Computed values

Measurements on MnTe2 (Pa-3) find a formation enthalpy of -30 kcal/mol, or -0.434 eV/atom (298 K). When MnTe2 (manganese ditelluride) [Fd-3m, no. 227] is calculated with PET-OMat-S (machine-learned potential), the formation energy per atom is -0.24 eV atom⁻¹.